{"formula": "Nb3Mn8Si", "sg": "P3m1", "case": "neutral niobium monovacancy (VNb) (next to 12 Mn, 3 Nb and 1 Si), simulation box of 36 atoms", "xc": "DFT (r2SCAN)", "remark": "doubtful", "D(E) averaged from about 0.4 eV below to about 0.4 eV above EF [states/eV per atom]": 0.906, "spin polarization near EF [%]": -8.92, "net spin magnetisation per cell [μ_B]": 22.18, "largest atomic spin magnetic moment [μ_B]": 2.824}
{"formula": "Ta3Nb3W2C4", "sg": "P3m1", "case": "boron-for-carbon substitution (BC) (next to 3 Nb and 3 W), 1-in-16 replacement", "xc": "DFT (r2SCAN)", "cell parameter a [angstrom]": 3.107, "lattice parameter c [angstrom]": 19.50, "mean dopant–neighbour distance over the 6 closest atoms [angstrom]": 2.185, "volumetric strain based on volume per atom [%]": 0.274}
{"formula": "NbW3CoNi3Ge4", "sg": "Pm", "xc": "SevenNet-0 (machine-learned potential)", "shear modulus (VRH average) [GPa]": 36.63, "polycrystalline Young's modulus (Hill) [GPa]": 104.0, "largest normal-mode wavenumber at the simulation cell's Brillouin-zone center [1/cm]": 261.5, "ν (Hill average)": 0.420, "longitudinal sound velocity vl (polycrystalline) [km s⁻¹]": 4.774, "polycrystalline shear wave velocity [km s⁻¹]": 1.774}
{"formula": "SrCaZnAs2", "sg": "Cmc2_1", "case": "sulfur-for-arsenic substitution (SAs) (6-fold site), 1-in-12 replacement", "xc": "r2SCAN+SOC", "remark": "doubtful", "ΔE_sub [eV]": -0.23}
{"formula": "(100)-oriented MnAg3Se4 surface", "sg": "I-42m", "case": "8.8 Å thick film", "xc": "DFT (r2SCAN)", "surface energy per unit area [J m-2]": 0.30}
{"formula": "Zr4GaAl", "sg": "P4/mcc", "case": "neutral antisite zirconium on the aluminum sublattice (ZrAl), 24-atom cell, μi = μi(pure element)", "xc": "MACE-MPA-0 (machine-learned potential)", "defect formation energy [eV]": 1.93}
{"formula": "Ca2SnTe3", "sg": "Immm", "xc": "hybrid DFT (HSE06)", "compression modulus [GPa]": 41}
{"formula": "Nb2MoReSe8", "sg": "Pmm2", "xc": "r2SCAN+rVV10", "D(E) averaged from about 0.4 eV below to about 0.4 eV above EF [states/eV per atom]": 0.518}
{"formula": "Sc3PtGa2Al3", "sg": "P-62m", "xc": "MACE-MPA-0 (machine-learned potential)", "C44 [GPa]": 78.70, "ν (Hill average)": 0.241, "longitudinal sound velocity vl (polycrystalline) [km s⁻¹]": 5.533, "polycrystalline shear wave velocity [km s⁻¹]": 3.231, "elastic-constant Debye temperature TD [K]": 407.5}
{"formula": "beta-PdCu", "case": "magnesium-for-palladium substitution (MgPd), 12.5% Mg-doped", "xc": "hybrid DFT (HSE06)", "D(E) averaged from about 0.4 eV below to about 0.4 eV above EF [states/eV per atom]": 0.181}
{"formula": "Mg6LaSc", "sg": "P4/mmm", "case": "niobium-for-scandium substitution (NbSc), 1-in-4 replacement", "xc": "DFT (PBEsol)", "D(E) averaged from about 0.4 eV below to about 0.4 eV above EF [states/eV per atom]": 0.594}
{"formula": "BaPbHf2O6", "sg": "Imm2", "case": "nitrogen-for-oxygen substitution (NO) (site 1 of 3), 1-in-18 replacement", "xc": "DFT (r2SCAN)", "net spin magnetisation per cell [μ_B]": 0.999, "largest atomic spin magnetic moment [μ_B]": 0.478}
{"formula": "(100)-oriented NbZnGa surface", "sg": "P4/nmm", "case": "7.3 Å thick film", "xc": "DFT (PBEsol)", "vacuum work function [eV]": 4.52}
{"formula": "copper(I) tetracyanoborate", "sg": "P-43m", "xc": "PBE0", "computed widest band gap in the vicinity of the Fermi level [eV]": 5.617, "computed occupied-unoccupied gap [eV]": 5.617}
{"formula": "Sc2SbBi", "sg": "Pbcm", "xc": "DFT (LDA)", "computed E_gap [eV]": 0.00}
{"formula": "La2Pt3Ga4Al", "sg": "P-4m2", "case": "hafnium-for-lanthanum substitution (HfLa), 1-in-8 replacement", "xc": "optPBE-vdW", "remark": "doubtful: it includes the strain energy of another functional's geometry", "ΔE_sub [eV]": 2.03}
{"formula": "Zn7S3Se4", "sg": "R3m", "case": "phosphorus-for-selenium substitution (PSe) (site 2 of 4), 1-in-12 replacement", "xc": "sX-LDA", "computed occupied-unoccupied gap [eV]": 0.000}
{"formula": "(100)-oriented Na2HgSnSe4 surface", "sg": "I-4", "case": "6.7 Å thick film", "xc": "TM", "ionisation energy [eV]": 5.90}
{"formula": "YRh4Ge2", "sg": "P42/mnm", "case": "(001) surface, 9.6 Å film", "xc": "r2SCAN+SOC", "computed E_gap [eV]": 0.00}
{"formula": "LaCrAs2", "sg": "R-3m", "xc": "WC", "D(E) averaged from about 0.2 eV below to about 0.2 eV above EF [states/eV per atom]": 0.165, "avg. Fermi velocity vF [10⁵ m/s]": 5.404, "spin polarization near EF [%]": 1.11, "largest atomic spin magnetic moment [μ_B]": 3.261}
{"formula": "AgAl7", "sg": "Fm-3m", "case": "palladium-for-silver substitution (PdAg), 1-in-4 replacement", "xc": "r2SCAN+SOC", "D(E) averaged from about 0.4 eV below to about 0.4 eV above EF [states/eV per atom]": 0.336}
{"formula": "(010)-oriented ferrous pyrophosphate surface", "sg": "P2_1/c", "case": "4.9 Å thick film", "xc": "GAM", "ionisation energy [eV]": 4.91}
{"formula": "Ru3CuAl6", "sg": "Amm2", "case": "neutral antisite aluminum on the ruthenium sublattice (AlRu) (next to 9 Al, 4 Cu and 1 Ru), simulation box of 30 atoms", "xc": "AM05", "D(E) averaged from about 0.4 eV below to about 0.4 eV above EF [states/eV per atom]": 0.275}
{"formula": "TaTiNb5V5", "sg": "P2/m", "xc": "DFT (LDA)", "D(E) averaged from about 0.4 eV below to about 0.4 eV above EF [states/eV per atom]": 1.512}